Computed values

| crystal | symmetry | case | method | volume [A^3/atom] |
|---|---|---|---|---|
| Ba2ScCl7 | No. 84 | - | DFT-r2SCAN | 31 |
| SnNb3O6 | No. 193 | no spin | DFT-r2SCAN | 14 |